Computed values

Q: What does CCSD(T)//ωB97X-D3(BJ) give for the ionizing collision of an electron with a free TiS molecule yielding Ti + S⁺ + 2e (remark: not checked against measurements; some of this molecule's thresholds have a large triples correction; a ground state's spin is unsure)?
A: The thermochemical threshold Eth(0 K) is 14.81 eV.

Task: estimate the ωB97X-D3(BJ) result for gaseous CFClBr2⁻ (doublet, anion of: dibromochlorofluoromethane).
Answer: energy of zero-point vibrations 0.221 eV, lowest vibrational frequency in the harmonic approximation 52 1/cm and highest harmonic frequency 1076 1/cm